First-principles data

Crystal; Space group; System; Method; Remark; Weakest principal component of the scandium-45 hyperfine interaction [MHz]; Eigenvalue of the hyperfine matrix A(⁴⁵Sc) with the middle absolute value [MHz]; ⁴⁵Sc A-tensor principal component of largest magnitude [MHz]; ⁴⁵Sc hyperfine A_iso (core-polarization term) [MHz]
wurtzite aluminum nitride; -; Mg_Al-Sc_Al, charge 0, spin 1/2, about Cs symmetry, nucleus: Sc with 4 N at 2.04 to 2.05 Å, part of the defect, 4.98 Å from the atom with the most spin; HSE06; transition-metal guests' couplings missed their lab check; 9.38; 9.44; 16.6; -0.73
HZO (HfZrO4); Pc; C_O-Sc_Hf, polar orthorhombic phase, Hf and Zr in alternate (001) planes, charge 0, spin 1/2, on the O site with 2 Hf and 1 Zr at a mean 2.11 Å, about C1 symmetry, nucleus: Sc with 6 O at 2.03 to 2.28 Å and 1 C at 2.26 Å, part of the defect, 2.26 Å from the atom with the most spin; HSE06; "transition-metal guests' couplings missed their lab check; this charge is never the stable one"; -2.56; -10.6; -12.6; -1.03
ferroelectric orthorhombic hafnia; -; F_O-Sc_Hf, charge +1, spin 1/2, on the O site with 3 Hf at a mean 2.10 Å, about C1 symmetry, nucleus: Sc with 6 O at 2.08 to 2.27 Å and 1 F at 2.15 Å, part of the defect, 2.27 Å from the atom with the most spin; HSE06; "transition-metal guests' couplings missed their lab check; a lower, rearranged state exists; the electron may be partly the host's own"; -6.93; -9.21; -9.83; 1.01
4H-silicon carbide; -; pair made of a Sc substitutional on Si and a vanadium substitutional on Si, 4H polytype, charge +1, spin 1/2, on the quasi-cubic site of Si and the quasi-cubic site of Si, about C1 symmetry, nucleus: Sc with 5 C at 2.08 to 2.94 Å, part of the defect, 2.17 Å from the atom with the most spin; HSE06; transition-metal guests' couplings missed their lab check; 43.4; 46.0; 134; -14.7